Calculated properties

Si-O bond breaking by acid hydrolysis (H3O⁺, aqueous) in the Si(OSiH3)F2-OSiH3 cluster model of SiO2, 3 additional explicit H₂O, etchant at 1 mol L⁻¹, associative reaction path by DLPNO-CCSD(T)/CBS//B3LYP-D4 plus ωB97M-V/SMD solvation (remark: this method missed its lab check; probably too high, as the hydronium must stay beside the bond) -> Gibbs free energy barrier at 25 °C (largest rise from the reactants or any preceding minimum) 90.6 kJ mol⁻¹, common logarithm of the transition-state theory (TST) rate per bond per second in 1 molar etchant at 25 °C -3.1
amorphous mixed oxide of indium, gallium and zinc in the atomic proportions 1:2:1, O atom (bonded to 1 In, 2 Ga and 1 Zn; 3.33 Å from the defect) at an O vacancy (charge 0; the missing O was bonded to 1 In and 2 Ga; nearest metals In at 1.6 Å, Ga at 1.7 Å, Ga at 2.9 Å, In at 3.1 Å and Zn at 3.4 Å) by DFT (r2SCAN) (remark: not checked against measurements; a learned potential made the glass; includes a lasting rearrangement of the glass; with the core hole its sign may differ) -> ΔE_B(O 1s, initial state) with respect to the pristine-film O average -0.56 eV, initial-state O 1s core-level shift (CLS) from the same atom's binding energy in the pristine structure -0.51 eV
θ-CuAl2 (112)[1-10] symmetric tilt grain boundary containing interstitial N, solute concentration at the boundary of 1 atom/0.83 nm² by DFT-PBEsol (remark: not checked against measurements; the fracture surfaces are metastable) -> solute-induced change in the work of separation per solute atom in the Rice-Wang model, lowest-energy site on either fracture surface (negative = embrittling) -0.19 eV
pristine (100) surface of TiN, full inhibitor layer of benzotriazole (bound by benzotriazole → C6H4N3* + ½ H2), 1.78 nm² supercell, coverage of 5.0 molecules/nm² by r2SCAN+rVV10 (remark: its electronic state is in doubt) -> work function 3.78 eV
diamond cubic Si (Fd-3m), interstitial Hf, charge 0, spin 1, about C3v symmetry, nucleus: Si with 4 Si at 2.32 to 2.49 Å and 1 Hf at 2.47 Å, 2.47 Å from the atom with the most spin by hybrid DFT (HSE06) (remark: the ground state is unsure; sensitive to the k-mesh) -> Voronoi spin population of the atom 0.039 electrons, l = 0 projected spin population in the atom's PAW sphere -0.002 electrons, spin-up minus spin-down p occupation in the atom's PAW sphere -0.004 electrons, d-projected spin magnetization within the atom's PAW sphere 0.007 electrons
Fe–Bi pair (neutral atoms, isolated), lowest electronic state found, classical scattering, repulsive part of the potential, vs. center-of-mass energy by scalar-relativistic CCSD(T) (remark: not checked against measurements; less sure, as one determinant describes the pair poorly) -> momentum transfer cross-section σ_mt at a collision energy of 100 eV 4.88 Å², momentum transfer cross-section σ_mt at a collision energy of 300 eV 3.08 Å²
hydroxylated α-Al2O3(0001) with a bridging OH density of 15.3 nm⁻², band of the bend of OH bonded to two Al (the 3rd highest in wavenumber of 3 such; one mode per cell) at the reacting site after the step O-H* + MoF6 → O-MoF5* + HF, cell area 1.4 nm² by DFT-PBEsol (remark: not checked against measurements; the product may have lower forms) -> I_IR per cell (E ⊥ surface) 9.4 km/mol
dissociative attachment process e + TeOCl2 → Cl + TeOCl⁻ in the gas phase by ωB97M-V//ωB97X-D3(BJ) (remark: not checked against measurements; a ground state's spin is unsure) -> minimum energy thermochemically required for the reaction at 0 K 0.35 eV
shorted ferroelectric capacitor with P4mm BaTiO3(001) meeting the terminal Rh plane of RhAl(001) at both interfaces, 16 cation planes thick, ending in TiO2 below and BaO above, CsCl-type RhAl strained to fit the film, abrupt single-domain model, polarized toward the top interface by TASK on r2SCAN+rVV10 geometries (remark: the same calculation in HSE06 missed its lab check; the electrode is strained by up to 5.7%) -> n-type SBH (polarization away from the interface) 0.44 eV, Schottky barrier for electrons Φ_Bn (P toward the contact) 0.49 eV, hole Schottky barrier height with polarization pointing away from the interface 2.19 eV, depth of the valence-band maximum below the electrode Fermi level (P toward the interface) 2.14 eV
H3PO4-induced splitting of In(OH)2(H2O)-NH2 (InN model cluster) at its In–N bond under aqueous conditions, explicit solvation by 3 further H2O, 1 mol dm⁻³ etchant, mechanism in which the metal first coordinates the new ligand by ωB97M-V/SMD//B3LYP-D4 (remark: this method missed its lab check; the metal has fewer neighbors than in many solids, so may react far more easily than its film; the metal may hold too few waters; ωB97M-V's barriers on metals are below measured ones) -> Gibbs free energy barrier at 25 °C (largest rise from the reactants or any preceding minimum) 62.7 kJ mol⁻¹, common logarithm of the transition-state theory (TST) rate per bond per second in 1 molar etchant at 25 °C 1.8
InGaZnO4 (amorphous, quench rate = 3 K/ps), In atom (bonded to 6 O; 3.72 Å from the defect) at an O vacancy holding two H (charge 0; as two H on metals; the missing O was bonded to 2 In and 1 Ga; nearest metals Ga at 1.9 Å, In at 2.0 Å, In at 2.5 Å, Zn at 3.1 Å and Ga at 3.4 Å) by DFT (r2SCAN) (remark: such values missed their lab check, which had only other elements; a learned potential made the glass) -> ¹¹⁵In quadrupolar coupling constant C_Q -236 MHz, asymmetry parameter of the nuclear quadrupole interaction 0.85
V2CAs MAX phase, r²SCAN geometry by PBEsol + Boltzmann transport with a constant relaxation time (remark: the same calculation in r2SCAN missed its lab check on Hall coefficients for a constant mean free path) -> ordinary Hall effect (OHE) coefficient in a weak a-axis magnetic field at 295 K (negative for electrons) -1.77 ×10⁻¹⁰ m³/C, 295 K low-field ordinary Hall coefficient (B along c, electrons negative, holes positive) -2.35 ×10⁻¹⁰ m³/C, direction-averaged ordinary low-field Hall coefficient R_H at 295 K (negative for electrons) -1.97 ×10⁻¹⁰ m³/C
gaseous Bi(NMe2)2⁻, singlet, anion of: bis(dimethylamido)bismuth by ωB97X-D3(BJ) -> Hirshfeld charge on Bi -0.13 e, Hirshfeld charge q(NMe2) of each dimethylamido ligand -0.43 e
borophosphosilicate glass with three B and two P to 14 Si (modelled as Si28B6P4O75), reaction Si-O + H2 → Si-H + H-O of one molecule with one Si-O bond, mean over 3 typical bonds by r2SCAN+rVV10 (remark: barely checked against measurements; the glass is a bond-switching model; probably about 0.2 eV too low, to judge by coupled cluster on molecules; at some sites a higher saddle may lie on the way) -> ΔE‡ (relative to the separated gas molecule and glass) 2.65 eV, barrier height from the molecule's lowest-energy configuration adjacent to the bond 2.58 eV
F on O's site in amorphous Ga-Zn oxide (Ga:Zn = 1:2), at an O site originally bonded to Ga at 1.82 Å, Zn at 1.92 Å, Zn at 1.99 Å, Fermi level at the conduction band minimum, against ½F2 and ½O2 by DD-PBE0 (remark: a learned potential made the glass; not checked against measurements; one site in one model) -> charged-state formation energy (q = +1) -0.10 eV
gaseous Ir(OH), name: hydroxoiridium by ωB97M-V//ωB97X-D3(BJ) -> lowest-energy spin multiplicity 3